Computed values

## cubic BeB₂ (No. 216)
r²SCAN results
elastic shear modulus: 230.2 GPa
elastic modulus: 513 GPa
experiment: BeB2 (P6/mmm): shear modulus 154 GPa (ceramic, contains a small amount of Be2B, sample density 2.25 g/cm3)

## monoclinic SbB₃O₆ (No. 5)
r2SCAN+rVV10 results
elastic shear modulus: 44 GPa
elastic modulus: 108 GPa

## BaCuTiTe3 (Cmcm)
GGA-PBEsol results
elastic shear modulus: 23 GPa
elastic modulus: 60 GPa

## monoclinic FeO (No. 15)
r2SCAN+U results
elastic shear modulus: 62 GPa
elastic modulus: 166 GPa
experiment: FeO (wüstite, Fm-3m): shear modulus 47 GPa (298 K, polycrystalline average)

## rhombohedral PaTh₃La₃O₁₃ (No. 160)
r²SCAN results
elastic shear modulus: 72 GPa
elastic modulus: 189 GPa

## cubic Pd₇Ge (No. 225)
r²SCAN results
elastic shear modulus: 40 GPa
elastic modulus: 112 GPa

## tetragonal MoNaO₂ (No. 141)
r2SCAN+U results
elastic shear modulus: 84 GPa
elastic modulus: 209 GPa

## monoclinic V₈DyO₁₂ (No. 15)
r2SCAN+U results
elastic shear modulus: 60 GPa
elastic modulus: 163 GPa

## orthorhombic H₂Si₃CO₅ (No. 42)
r2SCAN+rVV10 results
elastic shear modulus: 25 GPa
elastic modulus: 56 GPa

## tetragonal AlMn₄Ti₄ (No. 107)
r²SCAN results
elastic shear modulus: 58 GPa
elastic modulus: 147 GPa

## orthorhombic Nb₂N₃ (No. 62)
r²SCAN results
elastic shear modulus: 145.6 GPa
elastic modulus: 380 GPa

## Ac2InWO3N3 (R3)
r²SCAN results
elastic shear modulus: 71 GPa
elastic modulus: 185 GPa

## trigonal Rh₃Pt₂O₇ (No. 143)
r²SCAN results
elastic shear modulus: 82 GPa
elastic modulus: 218 GPa

## monoclinic Sn₂ZnSb₂ (No. 12)
r2SCAN+rVV10 results
elastic shear modulus: 26 GPa
elastic modulus: 65 GPa

## Ag6MgMo10O33 (P1)
r2SCAN+U results
elastic shear modulus: 19 GPa
elastic modulus: 50 GPa

## rhombohedral CrPt₂Te₂ (No. 160)
r²SCAN results
elastic shear modulus: 13 GPa
elastic modulus: 35 GPa

## monoclinic FeS₂C₂N₂ (No. 12)
r2SCAN+rVV10 results
elastic shear modulus: 13 GPa
elastic modulus: 34 GPa

## cubic MnHf (No. 221)
r²SCAN results
elastic shear modulus: 20 GPa
elastic modulus: 55 GPa

## tetragonal AlMn₆Ti₄Ge (No. 107)
r²SCAN results
elastic shear modulus: 57 GPa
elastic modulus: 138 GPa

## Bh-ordered PtCo
r²SCAN results
elastic shear modulus: 95 GPa
elastic modulus: 252 GPa
experiment: PtCo (phase not stated): Young's modulus 196.13 GPa (tempered after quenching, partly ordered)

## ZrCoAs (F-43m)
r²SCAN results
elastic shear modulus: 90 GPa
elastic modulus: 228 GPa

## Na6Mn2AlO3F7 (P3m1)
r2SCAN+U results
elastic shear modulus: 20 GPa
elastic modulus: 55 GPa

## orthorhombic WCoN₂ (No. 63)
r²SCAN results
elastic shear modulus: 99 GPa
elastic modulus: 255 GPa

## Li6Mn2ON2S (R3m)
r²SCAN results
elastic shear modulus: 48 GPa
elastic modulus: 118 GPa